single Na adatom on free-standing pristine monolayer 1H-MoS2 under 6% biaxial tensile strain / r²SCAN+rVV10 (remark: this method missed its lab check) / binding energy at the most stable site, relative to the free atom (positive = bound) 2.42 eV / energy at the top of the pass-through barrier, relative to the atom far from the sheet 1.95 eV / formation energy at the most stable site, referenced to bulk Na -1.29 eV / E_f of the penetration transition state (μ_Na = bulk Na) 3.08 eV
amorphous Si3N4 with 4.3 NH2 and 4.3 NH per nm², etch step (*N)2SiF2 + HF(g) + H2O(g) → (*N)SiF3 + *NH + H2O(g) (HF breaking the Si-N back bond, with H2O as the proton's relay; once the site has reacted with 1 HF), at the Si that starts bonded to F at 1.59, F at 1.61, N at 1.73 and N at 1.75 Å, whose 1.73 Å bond breaks, 1.16 nm² cell / r²SCAN+rVV10 (remark: one patch of a glass that a learned potential made; one site of one small amorphous model; the surface is metastable, as it has a lower form) / theoretical thin-slab bandgap (before the etch step, surface states included) 4.02 eV / theoretical thin-slab energy gap at the reaction saddle point, taking surface states into account 4.10 eV
gas-phase reaction SiMe3Br → SiMe2Br + Me / r²SCAN-D4//PBE0-D3(BJ) / BDE_298 354.9 kJ mol⁻¹
gas-phase conversion of SiH4 to SiH3Cl via protonolysis by HCl with release of H2 / ωB97M-V//ωB97X-D3(BJ) / Eckart tunnelling factor κ at 100 °C for the highest TS 1.9 / Eckart tunnelling factor κ at 200 °C for the highest TS 1.5 / Eckart tunnelling factor κ at 300 °C for the highest TS 1.3 / Eckart tunnelling factor κ at 400 °C for the highest TS 1.2
Ni2Si (Pnma), C migration by the interstitial mechanism / PBEsol on rescaled r²SCAN geometries (remark: not checked against measurements) / Em (3D diffusion, without ZPE) 1.38 eV / energy barrier to diffusion in 3D with zero-point vibrational energy from r2SCAN 1.35 eV
short-circuited VN(111)/Hf0.5Zr0.5O2(111)/VN(111) capacitor with a ferroelectric Pca2_1 film and V-terminated electrodes, 6 cation planes thick, ordered alloy, rock-salt VN strained to fit the film, abrupt single-domain model, polarization counted from cubic fluorite / LDA on r²SCAN+rVV10 geometries (remark: the same calculation in HSE06 missed its lab check; the electrode is strained by up to 6.9%; an electrode reconstructed) / electron Schottky barrier height with polarization pointing away from the interface 0.88 eV / Schottky barrier for electrons ΦBn (P toward the contact) 0.78 eV / φBp at the interface where P points from the electrode into the film 3.11 eV / Schottky barrier for holes ΦBp (P toward the contact) 3.21 eV
the gas-phase dissociative electron attachment e⁻ + HNO3 → HONO⁻ + O, parent molecule: nitric acid / ωB97M-V//ωB97X-D3(BJ) (remark: not checked against measurements) / thermochemical threshold at 0 K 2.80 eV
VRh3 (Pm-3m), (111) top surface, current in that plane and perpendicular to [10-1], single crystal with fully diffuse surfaces / r²SCAN + a Boltzmann size-effect model (remark: not checked against measurements; its bulk resistivity comes from a calculation that missed its lab check) / 295 K resistivity of a 5 nm-thick film 19.3 μΩ·cm / 295 K resistivity of a 10 nm-thick film 14.9 μΩ·cm / 295 K resistivity of a 20 nm-thick film 12.5 μΩ·cm
anatase titanium dioxide (#141), Fe at the Ti position (Fe_Ti), in its lowest form at each charge / HSE06 (remark: the supercell may bias an open shell's anisotropy; not checked against measurements) / ∂E^f/∂ε_biax, (001) plane, tensile ε > 0, q = -1, EF = VBM -63 meV/% / slope of defect formation energy vs. tensile strain, uniaxial stress along [100], charge -1, Fermi level at the valence band edge -25 meV/%
gas-phase dissociation HfMeCl2 → HfCl2 + CH3 / ωB97M-V//ωB97X-D3(BJ) (remark: not checked against measurements) / BDE(0 K) 3.03 eV
melt-quenched amorphous InGaZnO4 (quench rate 3 K/ps), Ga atom (bonded to 4 O; 3.42 Å from the defect) at an O vacancy holding two H (charge 0; as two H on metals; the missing O was bonded to 2 In and 1 Ga; nearest metals Ga at 1.9 Å, In at 2.0 Å, In at 2.5 Å, Zn at 3.1 Å and Ga at 3.4 Å) / HSE06 on r²SCAN geometries (remark: such values missed their lab check; a learned potential made the glass; the sign means little, as η is near 1) / ⁷¹Ga quadrupolar coupling constant C_Q -17.3 MHz
the aqueous cleavage of the Si-N bond of Si(OH)3-NHSiH3 (a cluster model of silicon nitride) by water (helped by HF), 3 further explicit waters, etchant at 1 mol/L, associative path / ωB97M-V/C-PCM//B3LYP-D4 (remark: this method missed its lab check) / relative Gibbs energy of the pre-reactive complex (25 °C, separated reactants as zero) 31.2 kJ mol⁻¹ / Gibbs free energy of the first transition state (Si-O bond formation) relative to the separated reactants at 25 °C 49.5 kJ mol⁻¹ / ΔG of the adduct intermediate with respect to the separate reactants at 25 °C 31.3 kJ mol⁻¹ / Gibbs free energy change from the separated reactants to the product complex at 25 °C -19.5 kJ mol⁻¹
a-Ga2O3, Ga atom (bonded to 5 O; 2.99 Å from the defect) at interstitial H (charge +1; as a hydroxyl; nearest metals Ga at 2.4 Å, Ga at 2.5 Å, Ga at 3.0 Å, Ga at 3.3 Å and Ga at 3.4 Å) / LAK on r²SCAN geometries (remark: such values missed their lab check; a learned potential made the glass) / ⁷¹Ga quadrupolar coupling constant C_Q 12.9 MHz
HfCl(NH3)⁺ + Cl + 2e⁻ channel in electron ionization of gaseous HfCl2(NH3) / r²SCAN-D4//ωB97X-D3(BJ) (remark: not checked against measurements) / thermochemical threshold at 0 K 10.90 eV
the reaction cyclo[CH(O)CH2CHCHCHCH]* + O* → cyclo[CCHCH2CH(O)CHCH]* + OH* on Ru(10-15) / r²SCAN+rVV10//rev-vdW-DF2 (remark: not checked against measurements) / reaction energy E_rxn, non-interacting separate adsorbates 0.46 eV
MoOCl4* → MoOCl3* + Cl* on Mo(110) precovered with 6.2 O/nm², 1.12 nm² cell / RPBE//rev-vdW-DF2 (remark: an adsorbed state may be short-lived; it may split as it lands; no saddle, as the path falls straight to the products) / energy of the highest point on the proposed path relative to the adsorbed reactant 0.13 eV